Compound; Case; Functional; Remark; Result
unsupported (100) nanosheet comprising 6 cationic layers of antipolar Pbca-HfO2; indexed on a 10.0 × 5.2 × 5.0 Å cell, at +1.5% biaxial strain, bare; one-shot HSE06 on r2SCAN+rVV10 orbitals and geometries; "not checked against measurements; it may have no barrier to the lower form; only metastable; the k-mesh can miss a band edge"; "ionisation energy (mean of both faces) 8.18 eV; electron affinity (mean of both faces) 2.79 eV; computed band gap (counting any surface states) 5.39 eV"
unsupported 12-cation-layer (011) slab cleaved from ferroelectric o-ZrO2 (Pca21); polar axis c, with 3 H2O taken up on each face and 1 × (H⁺ taken off on the positive face and H⁺ added on the negative face) per 38 Å² cell; r2SCAN+rVV10; "the same calculation in HSE06 missed its lab check; sensitive to the arrangement of H; the k-mesh can miss a band edge"; "ionisation energy (from the bulk band edge, polarization's positive face) 6.56 eV; ionisation energy (from the bulk band edge, polarization's negative face) 6.06 eV"